DFT results

At the r²SCAN+rVV10 level, the (110) YTi2Co3 surface (P4/mmm) (film thickness 4.2 Å) shows a DOS near EF (about ±0.2 eV) of 0.961 states/eV per atom. At the DFT-HSE06 level, Br_Se in Pd8Zn2Se (P4/mmm) (sublattice concentration 1/4) shows a substitutional energy of 1.9 eV. According to DFT-HSE06, the (001) surface of YS2 (P21/c) (7.7 Å film) has a calculated Eg (direct) of 2.969 eV. At the DFT-HSE06 level, the (100) surface of Mn4RhCo3 (I4/mmm) (4.0 Å film) shows a DOS near EF (about ±0.2 eV) of 0.296 states/eV per atom, a spin polarisation of the electronic states near the Fermi level of 17.51 % and a largest local spin magnetic moment μ_spin of 4.344 μ_B. At the DFT-r2SCAN level, Y4ZnAl3 (P4/mmm) shows a lattice parameter along the a axis of 3.549 angstrom and a unit cell dimension c of 14.74 angstrom. According to DFT (LDA), the (100) Cs2HgSnTe4 surface (I-42m) (film thickness 4.5 Å) has an ionization energy of 5.1 eV. At the DFT-PBEsol level, Li6Be3SiGe2 (Imm2) shows a formation enthalpy of -0.2 eV/atom. According to GLLB-SC, Y2C3N6 (C2/m) (remark: doubtful) has a direction-averaged hole mass mh (harmonic mean) of 1.966 m₀. According to DFT-HSE06, Mg_Ga[0] in MgGa2SnO6 (P-3m1) (40 atoms per supercell, pure elements as reference) (remark: doubtful: it includes the strain energy of another functional's geometry) has an E_f of 1.0 eV. According to HSE06+SOC, Va_Cl[0] in TlHgInCl6 (P312) (27 atoms per supercell) has a calculated largest spacing between adjacent energy levels near the Fermi level of 1.494 eV, a calculated energy separation between the highest filled and lowest empty states of 1.348 eV, a net spin magnetic moment per cell of 1 μ_B, a largest local spin magnetic moment μ_spin of 0.415 μ_B and a magnitude of the largest atomic orbital magnetic moment of 0.001 μ_B. According to BEEF-vdW, La_Ga[0] in La5Ga2Sn (I4/mcm) (32 atoms per supercell, pure elements as reference) (remark: doubtful: it includes the strain energy of another functional's geometry) has an E_f of 1.7 eV. At the DFT-r2SCAN level, Tl8Al (C2/m) shows a DOS near EF (about ±0.4 eV) of 0.462 states/eV per atom. At the vdW-DF3-opt2 level, the (11-20) Ag3Cu surface (R-3m) (film thickness 12.7 Å) (remark: doubtful: it includes the strain energy of another functional's geometry) shows a surface energy σ of 1.2 J/m^2. At the r²SCAN+SOC level, L12 PtAu3 (remark: doubtful: it includes the strain energy of another functional's geometry) shows a ΔH_mix from the Fm-3m end members Pt and Au of 28.71 meV atom⁻¹. According to GAM, Ti_Sn in Hf2SnGeO8 (Cmm2) (sublattice concentration 1/4) has a calculated largest spacing between adjacent energy levels near the Fermi level of 2.200 eV and a calculated energy separation between the highest filled and lowest empty states of 2.200 eV. At the B3PW91 level, Pd substituting for Sn in Ag2ZnSnS4 (I-42m) (1 in 4) (remark: doubtful) shows a net spin magnetic moment per cell of 0.001 μ_B and a largest local spin magnetic moment μ_spin of 0.000 μ_B.